First-principles data

## PrGaAl [P-6m2]
r2SCAN results
density: 5.57 g/cm³
energy above competing phases: -7 meV/atom
states at Fermi level: 0.44 per eV per atom

## AgCuFe2Te4 [I-42m]
r2SCAN results
density: 6.06 g/cm³
energy above competing phases: 16 meV/atom
cohesive energy: 3.26 eV/atom

## BaBi3O5Cl [Cm]
r²SCAN+rVV10 results
density: 7.76 g/cm³
energy above competing phases: 155 meV/atom
cohesive energy: 4.21 eV/atom

## Ni2VSe4 [C2/m]
r²SCAN+rVV10 results
density: 6.50 g/cm³
energy above competing phases: 40 meV/atom
cohesive energy: 4.21 eV/atom
states at Fermi level: 0.58 per eV per atom

## Ag2CdSnSe4 [Pmn21]
r²SCAN+rVV10 results
density: 5.76 g/cm³
energy above competing phases: 10 meV/atom
cohesive energy: 3.13 eV/atom
experiment: Ag2CdSnSe4 (orthorhombic, Cmc21): density = 5.821 g/cm³ (X-ray density)

## NaMnV2Se4 [R-3m]
r2SCAN results
density: 5.12 g/cm³
energy above competing phases: 21 meV/atom
cohesive energy: 4.03 eV/atom
states at Fermi level: 0.69 per eV per atom

## SrCr2O4 [Fd-3m]
r²SCAN+U results
density: 4.84 g/cm³

## lithium beryllium silicate [I-42m]
r2SCAN results
density: 2.78 g/cm³
energy above competing phases: 83 meV/atom
cohesive energy: 5.62 eV/atom
experiment: Li2BeSiO4 (liberite, Pc): density = 2.69 g/cm³

## Hf3Ru3SiP2 [P-62m]
PBE results
density: 11.21 g/cm³
energy above competing phases: -32 meV/atom
cohesive energy: 6.73 eV/atom
states at Fermi level: 0.49 per eV per atom

## potassium pentafluoromanganate(III) [C2/m]
r²SCAN+U results
density: 2.70 g/cm³
energy above competing phases: 12 meV/atom
experiment: K2MnF5 (phase not stated): density = 2.985 g/cm³ (298 K)

## CuFe5O8 [F-43m]
r²SCAN+U results
density: 5.21 g/cm³
energy above competing phases: 56 meV/atom

## beryllium diboride [F-43m]
PBE results
density: 2.54 g/cm³
energy above competing phases: -8 meV/atom
cohesive energy: 5.43 eV/atom
experiment: BeB2 (hexagonal, P6/mmm): density = 2.42 g/cm³ (theoretical density)

## SnBrCl [Pnma]
r²SCAN+rVV10 results
density: 4.56 g/cm³
energy above competing phases: -13 meV/atom
cohesive energy: 3.12 eV/atom

## LiZnSbO4 [C2/m]
r2SCAN results
density: 5.78 g/cm³
energy above competing phases: 57 meV/atom
cohesive energy: 4.16 eV/atom

## Ba2SrV2O8 [R-3m]
PBE results
density: 4.78 g/cm³
energy above competing phases: 13 meV/atom
cohesive energy: 6.04 eV/atom

## Ta3NiSe [P4/nmm]
r²SCAN+rVV10 results
density: 13.13 g/cm³
energy above competing phases: 242 meV/atom
cohesive energy: 6.74 eV/atom
states at Fermi level: 0.71 per eV per atom

## LaMo6Se6S2 [R-3]
PBE results
density: 6.68 g/cm³
energy above competing phases: -1 meV/atom
cohesive energy: 5.10 eV/atom
states at Fermi level: 0.53 per eV per atom

## BeCN2 [P42/mmc]
PBE results
density: 1.42 g/cm³
energy above competing phases: -18 meV/atom
cohesive energy: 6.00 eV/atom

## lithium orthoantimonate [I4/mmm]
r2SCAN results
density: 4.70 g/cm³
cohesive energy: 4.29 eV/atom

## CaMn3V4O12 [C2/m]
r²SCAN+U results
density: 4.91 g/cm³
energy above competing phases: 25 meV/atom
states at Fermi level: 0.05 per eV per atom

## N2S3Cl [P-1]
r²SCAN+D4 results
density: 2.31 g/cm³
energy above competing phases: 370 meV/atom

## CaAu5Si [P4/mmm]
r2SCAN results
density: 13.24 g/cm³
cohesive energy: 3.71 eV/atom
states at Fermi level: 0.31 per eV per atom

## GdPd2Si2 [I4/mmm]
r2SCAN results
density: 8.25 g/cm³
energy above competing phases: -89 meV/atom
cohesive energy: 5.27 eV/atom
states at Fermi level: 0.43 per eV per atom

## TlAsO3 [R-3]
r2SCAN results
density: 6.46 g/cm³
cohesive energy: 3.95 eV/atom